HfO<sub>2</sub>(-111) (monoclinic, clean surface), C atom (bonded to 3 H and Si; one of 3 alike) of intact adsorbed SiHMe3, 0.76 nm⁻² coverage; PBEsol ΔSCF on r2SCAN+rVV10 geometries (remark: not checked against measurements); core-level C 1s binding-energy shift (relative to C bonded to 3 H and Si in gaseous SiHMe3): -0.22 eV